Computed values

1. 3C-SiC in No. 216, +3% (110) biaxial strain: GFN1-xTB (tight binding) theoretical band gap 1.8 eV [experiment: unstrained SiC (3C, F-43m): band gap 2.3 eV (indirect)]
2. CrCl2 in Pnn2, -2.4% biaxial strain in the (001) plane: GGA-PBE (remark: doubtful) mean electron mass 1.99 electron masses